{"formula": "orthorhombic Co3Si4", "sg": "Pnma, #62", "xc": "r2SCAN", "imaginary part of the interband dielectric function at 0.5 eV": 9.4, "imaginary part of the interband dielectric function at 0.75 eV": 7.6, "imaginary part of the interband dielectric function at 1 eV": 10, "imaginary part of the interband dielectric function at 1.25 eV": 13, "imaginary part of the interband dielectric function at 1.5 eV": 19, "imaginary part of the interband dielectric function at 2 eV": 20}
{"formula": "monoclinic SnAsSe4", "sg": "C2/m, #12", "xc": "r2SCAN+rVV10", "imaginary part of the interband dielectric function at 3 eV": 11, "imaginary part of the interband dielectric function at 5 eV": 9.7}